Relaxed structures from a DFT study of Si on C's site near the interface of SiO2 on 4H-SiC(1-100)

They can include metastable forms and reference structures, such as a clean host or a free molecule. Learned potentials proposed many of the starting structures, and made any amorphous part.

A periodic cell (C159H8O138Si225, charge +4), relaxed in HSE06:
530
Lattice="12.3112 10.0772 0 -12.3112 10.0772 0 -0.1149 0.7693 25.09" pbc="T T T"
Si -4.679 5.167 0.2
Si 4.534 5.287 0.194
C -4.542 7.073 0.204
C 7.768 7.074 0.21
C -7.702 7.196 0.172
C 1.496 7.186 0.248
C 4.61 7.198 0.172
H -9.273 10.032 0.184
H 3.041 10.034 0.186
Si -4.683 15.247 0.207
Si 4.534 15.361 0.19
Si 1.486 5.297 0.33
Si 1.487 15.372 0.325
C 1.494 17.262 0.254
Si -1.556 5.148 0.369
C -1.563 7.04 0.374
Si -1.558 15.227 0.369
C -1.565 17.118 0.382
Si 3.032 2.792 1.142
Si -9.251 7.767 1.137
Si -6.141 7.775 1.056
Si 3.06 7.769 1.136
Si 6.17 7.778 1.06
Si -6.213 12.773 1.148
Si 6.102 12.775 1.149
Si 3.034 12.868 1.138
C -6.234 14.66 1.075
C 6.082 14.659 1.068
Si -3.12 2.702 1.24
Si -0.01 2.653 1.171
C -3.15 4.546 1.151
C -0.003 4.54 1.195
C 3.039 4.684 1.206
Si -3.092 7.761 1.201
Si -0.026 7.765 1.186
Si 9.217 7.763 1.207
C -9.265 9.636 1.209
C -0.071 9.642 1.205
C 3.048 9.636 1.21
C -6.14 9.659 1.171
C -3.115 9.658 1.191
C 6.173 9.66 1.175
C 9.197 9.659 1.196
Si -0.011 12.73 1.166
Si -3.122 12.779 1.236
C -3.156 14.624 1.15
C -0.005 14.616 1.188
C 3.04 14.759 1.201
Si -0.026 17.841 1.19
C -0.072 19.72 1.209
C 1.533 2.094 2.049
Si -10.809 10.278 2.046
Si -7.714 10.286 2.024
Si 1.502 10.279 2.044
Si 4.598 10.288 2.026
C -7.756 12.185 2.022
C 1.532 12.17 2.042
C 4.557 12.185 2.018
C -1.562 2.087 2.088
Si -4.643 10.273 2.09
Si -1.585 10.269 2.097
Si 7.669 10.274 2.096
Si 10.727 10.27 2.102
C -4.675 12.169 2.078
C -1.564 12.162 2.081
C 7.639 12.169 2.08
Si -6.196 5.225 2.879
Si -3.124 5.22 2.925
Si 6.11 5.226 2.883
C -6.158 7.124 2.862
C 3.054 7.147 2.931
C 6.149 7.124 2.866
Si -3.129 15.297 2.922
C 3.055 17.224 2.93
Si -0.023 5.209 2.958
Si 3.046 5.262 2.96
C -3.098 7.115 2.957
C -0.022 7.108 2.952
Si -0.026 15.285 2.951
Si 3.048 15.337 2.954
C -3.104 17.192 2.962
C -0.025 17.185 2.954
Si -1.566 2.713 3.839
Si 1.514 2.716 3.822
C -4.661 4.602 3.812
C -1.574 4.6 3.837
C 4.584 4.61 3.825
Si -4.644 7.743 3.806
Si -1.561 7.74 3.833
Si 7.664 7.746 3.81
Si -7.705 7.76 3.779
Si 1.513 7.758 3.821
Si 4.604 7.764 3.779
C -10.811 9.645 3.83
C -7.716 9.65 3.81
C -4.641 9.631 3.85
C 1.501 9.644 3.829
C 4.597 9.649 3.813
Si -7.74 12.796 3.802
Si -4.658 12.791 3.827
Si -1.568 12.789 3.831
Si 1.513 12.793 3.814
Si 4.574 12.797 3.797
Si 7.655 12.792 3.83
C -4.67 14.679 3.815
C -1.583 14.676 3.824
C 4.589 14.687 3.813
Si -1.563 17.818 3.835
Si 1.513 17.833 3.822
C 1.515 4.606 3.864
C -1.574 9.628 3.859
C 7.67 9.632 3.857
C 10.737 9.63 3.862
C 1.512 14.682 3.85
Si -0.033 0.195 4.716
C -0.028 2.094 4.723
Si -9.264 10.271 4.69
Si -6.185 10.272 4.696
Si -3.108 10.268 4.724
Si -0.033 10.273 4.713
Si 3.048 10.275 4.689
Si 6.125 10.276 4.702
Si 9.205 10.27 4.731
C -9.267 12.17 4.713
C -6.198 12.167 4.696
C -3.112 12.165 4.719
C -0.031 12.168 4.712
C 3.045 12.168 4.701
C 6.115 12.167 4.694
C 9.204 12.166 4.725
Si -4.65 5.236 5.582
Si -1.571 5.237 5.605
Si 1.505 5.241 5.624
Si 4.582 5.243 5.586
C -7.714 7.135 5.575
C -4.641 7.127 5.591
C -1.564 7.125 5.617
C 1.508 7.132 5.618
C 4.593 7.136 5.582
C 7.661 7.129 5.598
Si -4.651 15.317 5.582
Si -1.576 15.314 5.59
Si 1.502 15.314 5.612
Si 4.589 15.315 5.578
C -1.572 17.203 5.614
C 1.506 17.209 5.612
Si -6.185 12.787 6.448
Si 6.125 12.794 6.447
Si -3.104 2.716 6.486
Si -0.041 2.717 6.484
Si 3.037 2.716 6.47
C -3.101 4.605 6.492
C -0.03 4.608 6.535
C 3.049 4.61 6.527
Si -9.257 7.75 6.469
Si -6.177 7.753 6.458
Si -3.106 7.755 6.48
Si -0.037 7.758 6.491
Si 3.053 7.763 6.465
Si 6.128 7.764 6.459
Si 9.203 7.758 6.482
C -9.27 9.644 6.479
C -6.18 9.643 6.474
C -3.103 9.642 6.5
C -0.037 9.643 6.498
C 3.042 9.646 6.481
C 6.128 9.645 6.485
C 9.209 9.644 6.509
Si -3.104 12.794 6.479
Si -0.042 12.798 6.471
Si 3.039 12.798 6.458
C -6.201 14.678 6.476
C -3.112 14.684 6.485
C -0.05 14.685 6.501
C 3.05 14.686 6.495
C 6.122 14.679 6.463
Si -0.038 17.829 6.491
C -0.039 19.72 6.497
Si -7.721 10.265 7.325
Si 4.585 10.283 7.335
C -7.724 12.168 7.327
C 1.49 12.175 7.35
C 4.586 12.171 7.319
C -1.563 2.102 7.405
C 1.49 2.098 7.372
Si -10.816 10.271 7.354
Si -4.643 10.273 7.354
Si -1.571 10.282 7.377
Si 1.497 10.287 7.352
Si 7.669 10.28 7.361
Si 10.745 10.279 7.388
C -4.651 12.169 7.351
C -1.569 12.18 7.394
C 7.662 12.169 7.352
C -6.162 7.123 8.234
Si -6.162 15.326 8.213
Si -3.099 15.323 8.248
Si 6.125 15.31 8.218
Si -3.105 5.241 8.257
Si -0.054 5.245 8.303
Si 3.048 5.253 8.29
C -3.101 7.132 8.267
C -0.044 7.132 8.299
C 3.049 7.138 8.281
C 6.131 7.131 8.253
Si -0.061 15.315 8.273
Si 3.048 15.311 8.269
C -3.114 17.214 8.267
C -0.055 17.205 8.282
C 3.053 17.206 8.264
Si 1.464 2.695 9.13
C -4.651 4.606 9.093
Si -7.687 7.72 9.113
Si -4.639 7.756 9.136
Si 1.494 7.787 9.117
Si 4.608 7.777 9.1
Si 7.671 7.776 9.139
C -10.838 9.623 9.138
C -7.704 9.607 9.095
C -4.635 9.643 9.134
C 4.585 9.641 9.122
C 1.487 9.659 9.149
C 7.673 9.652 9.145
Si -7.701 12.767 9.064
Si -4.641 12.792 9.104
Si 1.474 12.804 9.104
Si 4.593 12.806 9.057
Si 7.66 12.798 9.108
C -4.657 14.686 9.103
C 1.479 14.689 9.148
Si 1.495 17.81 9.132
Si -1.573 2.72 9.181
C -1.574 4.617 9.238
C 1.529 4.593 9.242
C 4.586 4.593 9.204
Si -1.597 7.771 9.173
C -1.571 9.655 9.164
C 10.748 9.652 9.177
Si -1.571 12.811 9.169
C -1.599 14.7 9.218
C 4.608 14.691 9.157
Si -1.591 17.838 9.171
C -9.264 12.085 9.846
Si -9.258 10.143 9.916
C -6.203 12.147 9.946
C 3.044 12.161 9.887
C 6.104 12.165 9.945
Si -6.182 10.256 9.971
Si -3.108 10.291 10.032
Si -0.053 10.311 10.049
Si 3.045 10.286 9.969
Si 6.125 10.292 9.98
Si 9.21 10.291 10.04
C -3.125 12.177 10.021
C 9.191 12.171 10.021
C -0.02 2.109 10.123
C -0.028 12.205 10.091
Si -0.039 20.347 10.082
Si -4.666 5.244 10.829
Si -4.624 15.347 10.829
Si 4.923 5.329 10.851
C -7.651 7.134 10.907
C -4.632 7.141 10.924
C 1.491 7.176 10.938
C 7.662 7.157 10.931
Si 1.471 15.334 10.912
C 1.503 17.226 10.923
Si -1.632 5.281 11.02
Si 1.385 5.313 10.951
C 4.648 7.142 10.953
C -1.616 7.168 11.002
Si 4.647 15.315 10.957
Si -1.606 15.357 11.019
C -1.621 17.244 10.98
Si -9.272 12.134 11.58
Si 3.032 12.83 11.573
Si 3.074 7.828 11.664
C -6.171 9.673 11.741
Si -6.232 12.737 11.678
Si 6.063 12.778 11.688
C 3.035 14.706 11.727
Si 3.101 17.77 11.743
C -3.196 4.573 11.793
Si -6.139 7.793 11.81
Si -0.083 7.837 11.791
C -9.248 9.613 11.768
C 3.045 9.639 11.778
C -3.107 9.715 11.825
C 6.119 9.706 11.756
C 9.209 9.716 11.835
Si -3.114 12.781 11.789
Si 9.198 12.769 11.787
C 6.208 14.645 11.835
C -3.213 14.662 11.819
Si -0.053 17.837 11.799
Si -0.04 2.734 11.925
Si -3.168 7.84 11.88
Si 6.197 7.856 11.853
C -0.06 9.677 11.851
Si -0.036 12.878 11.895
C -6.106 14.619 11.867
C -0.067 14.762 11.933
Si -3.14 17.922 11.861
C -0.043 19.705 11.885
C -0.043 4.662 12.011
Si 1.506 10.333 12.61
Si 4.581 10.337 12.634
C -7.784 12.119 12.573
C -4.721 12.205 12.627
C 1.598 12.208 12.596
C 4.5 12.207 12.557
C 7.592 12.216 12.624
C 1.581 2.035 12.684
C -1.587 2.092 12.729
Si -10.79 10.142 12.725
Si -7.683 10.197 12.665
Si -4.669 10.333 12.664
Si 7.641 10.356 12.667
C -1.587 12.204 12.703
Si -1.592 10.34 12.779
Si 10.741 10.288 12.814
Si 2.854 5.284 12.972
O -3.616 4.951 13.136
O 3.206 6.993 13.22
O -3.64 15.025 13.178
O 3.286 17.041 13.206
O -0.09 7.176 13.315
O -0.1 17.204 13.303
O -5.961 7.514 13.438
Si 2.992 15.447 13.435
O 6.377 7.511 13.465
O -3.378 7.584 13.507
Si 7.142 14.537 13.499
O -3.349 17.651 13.48
Si -0.003 5.593 13.644
Si -5.167 14.526 13.567
Si 0.072 15.617 13.636
H -1.649 12.594 13.728
H -1.661 2.485 13.752
O 3.9 4.428 13.811
O 2.088 2.569 13.927
O 2.097 12.65 13.886
O -5.048 12.906 13.859
O 7.303 12.927 13.857
H 4.578 9.838 14.028
Si -8.573 12.88 14.038
H -7.696 9.791 14.08
Si 3.737 12.89 14.093
O 1.657 5.596 14.212
O -10.535 9.627 14.218
O -4.743 9.733 14.174
O 7.596 9.738 14.174
O 1.537 9.933 14.178
O 1.567 15.37 14.16
Si -4.706 8.103 14.338
Si 7.669 8.116 14.328
O 3.982 14.502 14.317
O 10.829 9.813 14.376
O -1.583 9.887 14.351
O -5.722 5.141 14.807
Si 2.507 7.053 14.825
O -0.829 5.149 14.911
O -5.841 15.129 14.882
O -0.874 15.236 14.884
O 4.181 12.11 15.398
O -8.027 12.391 15.419
Si 1.538 9.055 15.507
O 3.699 6.562 15.73
Si 1.798 18.979 15.682
O 2.808 17.706 15.768
O -4.758 7.825 15.923
O 7.682 7.803 15.896
Si -1.298 9.495 15.901
Si -1.103 19.463 15.911
O 0.071 8.596 15.95
O 0.255 18.563 15.953
Si -0.753 14.784 16.442
Si 6.165 15.132 16.365
O -1.167 3.105 16.482
Si -0.861 4.683 16.486
O -1.197 13.229 16.488
Si -5.801 14.997 16.511
O -2.491 8.703 16.577
O 2.452 9.78 16.591
O 5.083 16.327 16.555
O -2.333 18.729 16.627
O -9.949 10.031 16.701
O -0.927 10.74 16.819
O 11.581 10.687 16.771
Si -8.305 7.4 16.87
Si 4.357 12.721 16.885
O 5.64 13.683 16.868
O -4.254 14.92 16.859
O 4.76 8.7 16.994
Si -7.939 12.891 16.962
O 0.751 14.896 17.05
O 0.636 4.917 17.115
O -4.746 5.162 17.109
Si 4.465 7.099 17.088
O -7.641 8.896 17.061
O -6.547 13.679 17.078
O 3.16 3.856 17.225
O -2.042 5.452 17.235
O 5.78 6.202 17.177
Si 8.521 8.281 17.241
Si -3.915 8.335 17.256
O 3.151 13.701 17.275
O -1.766 15.586 17.4
Si -0.49 2.006 17.471
Si -0.595 12.13 17.507
O 1.075 2.399 17.637
Si 3.755 9.868 17.582
Si -8.643 10.047 17.678
O 4.412 11.335 17.732
O 0.995 12.374 17.689
O -8.003 11.529 17.811
Si 1.677 3.883 17.878
Si 1.676 13.842 17.881
Si -3.479 5.489 18.014
O 7.787 9.542 17.988
O -4.607 9.609 18.01
Si -3.262 15.49 18.003
O -3.689 17.06 18.236
O 3.392 6.897 18.272
O -3.7 7.093 18.305
O 3.258 17.124 18.258
O -1.119 2.123 18.934
O 3.254 9.427 19.042
O -1.218 12.276 18.972
O -3.453 4.326 19.148
O -9.065 9.558 19.153
O -3.399 14.407 19.202
O 1.835 4.269 19.42
O 1.822 14.275 19.417
Si -4.31 10.18 19.543
Si 8.031 10.157 19.516
Si 3.368 7.898 19.572
Si -8.955 7.987 19.58
O -2.734 9.763 19.619
O 9.606 9.753 19.627
O -4.425 11.839 19.817
O 7.898 11.82 19.782
O -7.479 7.744 20.165
O 4.832 7.724 20.197
O -0.624 8.13 20.348
Si 8.559 13.288 20.323
O 2.064 7.573 20.417
Si -3.744 13.29 20.366
O -0.609 18.207 20.365
O -5.296 9.288 20.519
O 7.019 9.28 20.483
O 2.093 17.718 20.487
Si -0.986 2.131 20.551
Si -1.013 12.227 20.582
Si -1.643 9.352 20.742
Si -1.627 19.422 20.761
Si 1.22 4.311 20.92
Si 1.225 14.375 20.914
O -0.767 10.689 21.028
O 0.445 15.797 21.047
O -2.382 2.759 21.053
O 0.221 3.056 21.078
O 0.404 5.712 21.063
Si 0.605 7.321 21.071
Si -6.198 8.036 21.103
Si 6.129 8.042 21.111
O 11.548 10.688 21.057
O -2.405 12.819 21.142
O 0.198 13.143 21.109
Si 0.63 17.407 21.085
O -5.376 6.644 21.268
O 6.946 6.654 21.279
O -4.518 14.235 21.467
O 7.811 14.228 21.451
O 2.458 4.142 21.975
O -2.627 8.957 21.95
O 9.68 8.952 21.955
O 2.462 14.204 21.974
Si -4.499 5.619 22.182
Si -4.499 15.7 22.196
O -3.067 6.412 22.368
O -3.065 16.485 22.386
O 0.65 7.892 22.565
O -6.831 8.318 22.553
O 5.499 8.345 22.556
O 0.63 17.957 22.592
Si -2.932 7.879 23.079
O -9.377 8.975 23.14
O 2.942 8.972 23.13
Si -2.932 17.956 23.089
Si 2.756 4.509 23.521
Si 2.758 14.582 23.516
Si 1.411 8.793 23.649
Si -7.839 8.93 23.629
Si 4.477 8.937 23.631
O -4.98 5.447 23.734
O -11.551 10.298 23.702
O 0.762 10.297 23.697
O -7.336 10.489 23.749
O -4.993 15.53 23.743
Si 1.405 18.867 23.657
O 4.1 5.423 23.782
O 4.97 10.498 23.758
O 4.103 15.495 23.779
O 1.466 5.417 23.929
O -4.301 8.234 23.922
O 8.006 8.233 23.928
O -1.816 10.95 23.908
O -4.662 10.984 23.878
O 7.65 10.982 23.881
O 10.495 10.953 23.911
O 1.47 15.493 23.925
H -1.616 5.49 24.053
O -1.657 8.109 24.059
H -1.623 15.573 24.052
O -1.662 18.196 24.07
Si -0.327 1.039 24.578
O 2.867 3.265 24.594
Si -0.326 11.116 24.574
Si -6.138 11.199 24.563
Si 6.175 11.202 24.568
Si -3.239 11.291 24.612
Si 9.072 11.291 24.617
O 2.869 13.338 24.591
O -0.087 2.655 24.789
O -0.088 12.731 24.784
O -6.356 12.805 24.766
O 5.963 12.807 24.766
O -3.228 12.91 24.83
O 9.086 12.91 24.834
